Calculations on the gas-phase dissociative electron attachment e⁻ + InMe(CF3) → In(CF3) + CH3⁻ with r2SCAN-D4//ωB97X-D3(BJ) (remark: not checked against measurements) yield an Eth (thermochemical, 0 K) of 1.09 eV. With B2GP-PLYP-D3(BJ)//ωB97X-D3(BJ), we obtain for the gas-phase dissociative ionization e⁻ + CoCp(N2) → CoCp⁺ + N2 + 2 e⁻ (remark: not checked against measurements) an Eth (thermochemical, 0 K) of 8.25 eV. Calculations on the gas-phase ion-pair formation e⁻ + SiF2(OtBu) → SiF2⁻ + OtBu⁺ (rearranged) + e⁻ with B2GP-PLYP-D3(BJ)//ωB97X-D3(BJ) (remark: not checked against measurements) yield an Eth (thermochemical, 0 K) of 8.59 eV. With r2SCAN-D4//ωB97X-D3(BJ), we obtain for the gas-phase dissociative ionization e⁻ + Sb(NMe2) → Sb + NMe2⁺ + 2 e⁻ (remark: not checked against measurements; a ground state's spin is unsure; the ion is taken intact, though it has a lower isomer) an Eth (thermochemical, 0 K) of 10.39 eV. With r2SCAN-D4//ωB97X-D3(BJ), we obtain for the gas-phase dissociative electron attachment e⁻ + Pt(MeCp)Me3 → Pt(MeCp)Me2⁻ + CH3 (remark: not checked against measurements) an Eth (thermochemical, 0 K) of 0.55 eV. Calculations on the gas-phase dissociative electron attachment e⁻ + V(NEtMe) → V + NEtMe⁻ with ωB97M-V//ωB97X-D3(BJ) (remark: not checked against measurements; a ground state's spin is unsure) yield an Eth (thermochemical, 0 K) of 2.18 eV. With B2GP-PLYP-D3(BJ)//ωB97X-D3(BJ), we obtain for Cl-atom loss on electron ionization of gaseous WHCl2 (products: WHCl⁺ + Cl + 2 e⁻) (remark: not checked against measurements) an Eth (thermochemical, 0 K) of 12.68 eV. With r2SCAN-D4//ωB97X-D3(BJ), we obtain for the gas-phase dissociative ionization e⁻ + tBu → CMe2 + CH3⁺ + 2 e⁻ (parent molecule: tert-butyl radical) (remark: not checked against measurements; a ground state's spin is unsure) an Eth (thermochemical, 0 K) of 14.26 eV. Calculations on the gas-phase dissociative ionization e⁻ + C3H8 → nPr⁺ (rearranged) + H + 2 e⁻ (parent molecule: propane) with B2GP-PLYP-D3(BJ)//ωB97X-D3(BJ) (remark: this method's mean absolute error is over its lab check's limit) yield an Eth (thermochemical, 0 K) of 11.39 eV. Calculations on the Si⁺ + Cl⁻ ion-pair channel in gas-phase electron–SiCl collisions with r2SCAN-D4//ωB97X-D3(BJ) (remark: not checked against measurements) yield an Eth (thermochemical, 0 K) of 9.17 eV. With B2GP-PLYP-D3(BJ)//ωB97X-D3(BJ), we obtain for Cl-atom loss on electron ionization of gaseous CClI (products: CI⁺ + Cl + 2 e⁻) (remark: this method's mean absolute error is over its lab check's limit) an Eth (thermochemical, 0 K) of 11.79 eV. With ωB97M-V//ωB97X-D3(BJ), we obtain for the gas-phase dissociative ionization e⁻ + H2S2 → HSS + H⁺ + 2 e⁻ (parent molecule: disulfane) (remark: not checked against measurements) an Eth (thermochemical, 0 K) of 16.56 eV.